triclinic Ba5PdZn4 (P-1, triclinic)
functional: r²SCAN
formation energy: -0.26 eV/atom

tetragonal FeS (P4/nmm, tetragonal)
functional: HSE06
formation energy: -0.67 eV/atom
experiment: FeS (phase not stated): formation enthalpy -0.494 eV/atom (298 K)

monoclinic KOH·H2O (P2_1, monoclinic)
functional: HSE06+D3
formation energy: -1.32 eV/atom
experiment: KOH(H2O) (phase not stated): formation enthalpy -179.6 kcal/mol (298 K)

Ir3Se3BrCl2 (P-1)
functional: r²SCAN+rVV10
formation energy: -0.45 eV/atom

monoclinic CuCr2S4 (P2_1/c, monoclinic)
functional: PBE
formation energy: -0.24 eV/atom

CsK2As (Fm-3m)
functional: r²SCAN
formation energy: -0.45 eV/atom

orthorhombic Cr3TeO8 (Immm, orthorhombic)
functional: r²SCAN+U
formation energy: -1.95 eV/atom

LuRu3C (Pm-3m)
functional: r²SCAN
formation energy: -0.28 eV/atom

VO2F (Cmcm)
functional: r²SCAN+rVV10
formation energy: -2.63 eV/atom

orthorhombic ScTa2O6Br (Cmcm, orthorhombic)
functional: r²SCAN+rVV10
formation energy: -3.02 eV/atom

CoCl2 (Pbcn)
functional: PBE
formation energy: -0.55 eV/atom
experiment: CoCl2 (R-3m): formation enthalpy -77.8 kcal/mol (298 K)

RhPtAl2 (Fm-3m)
functional: r²SCAN
formation energy: -1.05 eV/atom

monoclinic Co2(PO4)(OH) (Cc, monoclinic)
functional: r²SCAN
formation energy: -1.63 eV/atom

orthorhombic URhB4 (Cmmm, orthorhombic)
functional: r²SCAN
formation energy: -0.55 eV/atom

trigonal K2Ga4O7 (P-31m, trigonal)
functional: r²SCAN
formation energy: -2.07 eV/atom

trigonal ordered Cs0.5Na0.5TlBeF4 (P-3m1, trigonal)
functional: HSE06
formation energy: -2.85 eV/atom

hexagonal Li2NbSe2Br (P6_3/mmc, hexagonal)
functional: HSE06+D3
formation energy: -1.40 eV/atom

orthorhombic ordered K0.5Na0.5NiO2 (Pmm2, orthorhombic)
functional: r²SCAN+U
formation energy: -1.13 eV/atom

CsCl-type PrHg
functional: PBE
formation energy: -0.49 eV/atom

jeppeite (K2Ti6O13)
functional: r²SCAN
formation energy: -3.20 eV/atom

monoclinic BaCdH4 (P2_1/c, monoclinic)
functional: r²SCAN
formation energy: -0.23 eV/atom

tetragonal UPt2GaSi (P4/nmm, tetragonal)
functional: r²SCAN
formation energy: -0.80 eV/atom

tetragonal BaLaCo2O6 (P4/nmm, tetragonal)
functional: r²SCAN
formation energy: -2.25 eV/atom

monoclinic Bi2AlO2F5 (C2/m, monoclinic)
functional: r²SCAN
formation energy: -2.66 eV/atom

monoclinic Li2ZnO2 (P2/m, monoclinic)
functional: r²SCANh
formation energy: -1.80 eV/atom

ScOF (P213)
functional: r²SCAN
formation energy: -3.96 eV/atom

tetragonal NaMg2TlBi2 (P4mm, tetragonal)
functional: r²SCAN+rVV10
formation energy: -0.35 eV/atom

monoclinic CsAu (C2/c, monoclinic)
functional: r²SCAN
formation energy: -0.34 eV/atom

trigonal Sr2CO4 (P-3m1, trigonal)
functional: r²SCAN
formation energy: -2.43 eV/atom

orthorhombic CuPS3 (C222_1, orthorhombic)
functional: HSEsol
formation energy: -0.33 eV/atom

monoclinic Sm2FeMoO6 (P2_1/c, monoclinic)
functional: HSE06
formation energy: -2.69 eV/atom

cubic SrCl (Fm-3m, cubic)
functional: PBE
formation energy: -1.57 eV/atom